Calculations on W(CO)$_6$ on alpha-cristobalite SiO$_2$(101) bearing 4.9 surface F per nm² (coverage 0.61 × 10¹⁴ cm⁻², molecular state) with HSE06-D3//r2SCAN+rVV10 (remark: not checked against measurements) yield a binding energy to the surface (negative if bound) of -0.57 eV.

Calculations on BHCl$_2$ adsorbed on the Rh (100) facet with rev-vdW-DF2 (remark: this method missed its lab check) yield a ΔE$_{ads}$ (negative for stable adsorption) of -1.95 eV and a ΔE$_f$ (vs. HCl(g), BH$_3$(g), H$_2$(g)) of -3.74 eV.

With optB88-vdW//rev-vdW-DF2, we obtain for Co(CO)$_3$(NO) adsorbed on the mixed aluminum/cobalt-terminated (110) face of CoAl already carrying 14.3 aluminum adatoms per square nanometer (lateral cell area: 0.91 nm²) (remark: the same calculation in rev-vdW-DF2 missed its lab check on clean surfaces; the surface itself rearranges; the layer rearranges into a lower form than its reference; an adsorbed state may be short-lived) a ΔE$_{ads}$ (negative for stable adsorption) of -3.00 eV and a ΔE$_{ads}$ relative to the clean surface (positive = weaker adsorption) of -0.13 eV.

With HSE06-D3//r2SCAN+rVV10, we obtain for ZnEt2 adsorbed on hydroxylated monoclinic ZrO2(001), with 7.5 bridging OH per nm² (coverage 0.93 per nm², intact) (remark: not checked against measurements) a binding energy to the surface (negative if bound) of -1.21 eV.

With RPBE-D3//r2SCAN+rVV10, we obtain for trisilylamine adsorbed on amorphous HfO2 with 6.7 F per nm² (coverage 0.84 × 10¹⁴ cm⁻², molecular state) (remark: not checked against measurements; one small patch, and a learned potential made the glass; the surface is metastable, as it has a lower form) a binding energy to the surface (negative if bound) of -0.88 eV.

Calculations on adsorbed SiHCl$_3$ on a bare β-Si$_3$N$_4$ (0001) surface (coverage 0.67 × 10¹⁴ cm⁻², molecular state) with r2SCAN+rVV10 (remark: not checked against measurements; the surface is metastable, as it has a lower form; at best metastable, as a reacted form is lower in r2SCAN+rVV10) yield a binding energy to the surface (negative if bound) of -3.24 eV.

With optB88-vdW//rev-vdW-DF2, we obtain for (CH$_3$)$_3$CNH$_2$ on chd-precovered Ru(0001) (1.9 chd/nm²) (1.59 nm² cell, chd: 1,3-cyclohexadiene) (remark: the same calculation in rev-vdW-DF2 missed its lab check on clean surfaces) a ΔE$_{ads}$ (negative for stable adsorption) of -1.25 eV.

With optB88-vdW//rev-vdW-DF2, we obtain for SiH3Cl adsorbed on Ru/Si-terminated CsCl-type RuSi(110) precovered with 2.1 tmm per nm² (0.97 nm² cell, tmm: trimethylenemethane) (remark: the same calculation in rev-vdW-DF2 missed its lab check on clean surfaces; it may split as it lands) a ΔE$_{ads}$ (negative for stable adsorption) of -1.59 eV.

With RPBE-D3//r2SCAN+rVV10, we obtain for PH$_3$ on AlN(10$\bar{1}$0) with every top Al capped by one NH$_2$ and every top N capped by one H (coverage 1.08 × 10¹⁴ cm⁻², molecular state) (remark: not checked against measurements) a binding energy to the surface (negative if bound) of -0.25 eV.

Calculations on Al(C2H5)3 adsorbed on Al-terminated θ-CuAl2(001) precovered with 1.1 iPr-amd per nm² (1.83 nm² cell, iPr-amd: N,N'-diisopropylacetamidinate) with rev-vdW-DF2 (remark: this method missed its lab check on clean surfaces; the surface itself rearranges; the layer rearranges into a higher form than its reference, and a lower one may exist) yield a ΔE$_{ads}$ (negative for stable adsorption) of -1.16 eV.

With RPBE//rev-vdW-DF2, we obtain for Ru(Me-amd)2(CO)2 adsorbed on Al-terminated RuAl(100) precovered with 14.9 Al per nm² (1.61 nm² cell, Me-amd: N,N'-dimethylacetamidinate) (remark: the same calculation in rev-vdW-DF2 missed its lab check on clean surfaces; the surface itself rearranges; the layer is metastable) a ΔE$_{ads}$ (negative for stable adsorption) of 0.13 eV.

With rev-vdW-DF2, we obtain for surface-bound CH$_3$CH(CH$_3$)NCHCH$_3$ on aluminum-terminated Ni$_2$Al$_3$(10$\bar{1}$1) (remark: this method missed its lab check) a ΔE$_{ads}$ (negative for stable adsorption) of -2.25 eV and a ΔE$_f$ (vs. CH$_4$(g), NH$_3$(g), H$_2$(g)) of 2.28 eV.

With ωB97M-V//r2SCAN+rVV10, we obtain for bare m-WO$_3$(001) with adsorbed NH$_2$ (coverage 0.92 × 10¹⁴ cm⁻², molecular state) (remark: not checked against measurements) a binding energy to the surface (negative if bound) of -1.26 eV.

Calculations on CF$_2$ on the bare surface of amorphous Al$_2$O$_3$ (coverage 0.90 × 10¹⁴ cm⁻², molecular state) with RPBE-D3//r2SCAN+rVV10 (remark: not checked against measurements; one small patch, and a learned potential made the glass; at best metastable, as a reacted form is lower in r2SCAN+rVV10) yield a binding energy to the surface (negative if bound) of -1.35 eV.

Calculations on AlMe2(OiPr) adsorbed on Si(111), with one CH3 on each top Si atom (coverage 0.87 × 10¹⁴ cm⁻², molecular state) with r2SCAN+rVV10 (remark: not checked against measurements; counts from the monomer, though the vapour can be largely dimers) yield a binding energy to the surface (negative if bound) of -0.53 eV.

With HSE06-D3//r2SCAN+rVV10, we obtain for PH$_3$ on clean 4H-SiC(11$\bar{2}$0) (coverage 0.93 × 10¹⁴ cm⁻², molecular state) (remark: the same calculation in r2SCAN+rVV10 missed its lab check; at best metastable, as a reacted form is lower in r2SCAN+rVV10) a binding energy to the surface (negative if bound) of -1.58 eV.

Calculations on surface-bound CH$_3$NC(CH$_3$)NCH$_2$ on aluminum-terminated NiAl(100) with RPBE//rev-vdW-DF2 (remark: the same calculation in rev-vdW-DF2 missed its lab check) yield a ΔE$_{ads}$ (negative for stable adsorption) of -3.00 eV and a ΔE$_f$ (vs. CH$_4$(g), NH$_3$(g), H$_2$(g)) of 3.78 eV.

Calculations on RuCp2 adsorbed on Ge(111), with one Cl on each top Ge atom (coverage 0.80 × 10¹⁴ cm⁻², molecular state) with RPBE-D3//r2SCAN+rVV10 (remark: not checked against measurements; the gap nearly closes, so it's sensitive to the cell and method) yield a binding energy to the surface (negative if bound) of -0.47 eV.

With rev-vdW-DF2, we obtain for CoF$_2$ adsorbed on the Co/Si termination of CoSi$_2$(110) (remark: this method missed its lab check; some starts fell apart, so it may be short-lived) a ΔE$_{ads}$ (negative for stable adsorption) of -2.69 eV and an energy of formation from Co(s), HF(g) and H$_2$(g) of -0.22 eV.

Calculations on SiH3(NMe2) adsorbed on zinc-blende ZnS(110), with one H2S for each top Zn, a third of them split into SH and H (coverage 0.82 per nm², intact) with r2SCAN+rVV10 (remark: not checked against measurements; the surface is metastable, as it has a lower form; at best metastable, as a reacted form is lower in r2SCAN+rVV10) yield a binding energy to the surface (negative if bound) of -0.54 eV.

With RPBE//rev-vdW-DF2, we obtain for Pt(CH$_3$)$_2$(CO)$_2$ adsorbed on Si-terminated PtSi(011) (axes b < a < c) precovered with 15.8 Si per nm² (lateral cell area: 1.58 nm²) (remark: the same calculation in rev-vdW-DF2 missed its lab check on clean surfaces; the surface itself rearranges; the search may have missed a lower arrangement of the layer) a ΔE$_{ads}$ (negative for stable adsorption) of 0.02 eV.

With rev-vdW-DF2//r2SCAN+rVV10, we obtain for Si(OEt)4 adsorbed on GaN(0001), with OH on three in four of the top Ga atoms and H2O on the rest (coverage 0.95 × 10¹⁴ cm⁻², molecular state) (remark: not checked against measurements; the slab has an unscreened polarization field; the surface is metastable, as it has a lower form) a binding energy to the surface (negative if bound) of -0.89 eV.

With optB88-vdW//rev-vdW-DF2, we obtain for the SiHCl$_3$ adsorbate on a tetragonal MoSi$_2$(112) slab with Si termination and a pre-existing Cl adlayer of 8.1 atoms nm⁻² (lateral cell area: 1.24 nm²) (remark: the same calculation in rev-vdW-DF2 missed its lab check on clean surfaces; the surface itself rearranges; the layer has a lower arrangement that the search missed; may include a further rebuilding of the surface) a ΔE$_{ads}$ (negative for stable adsorption) of -0.55 eV and a ΔE$_{ads}$ relative to the clean surface (positive = weaker adsorption) of -0.04 eV.

Calculations on CH$_3$CH(CH$_3$)OH on Mo(110) in the presence of preadsorbed EtCp (2.3 ligands/nm²) (lateral cell area: 1.75 nm²) with r2SCAN+rVV10//rev-vdW-DF2 (remark: the same calculation in rev-vdW-DF2 missed its lab check on clean surfaces) yield a ΔE$_{ads}$ (negative for stable adsorption) of -0.77 eV.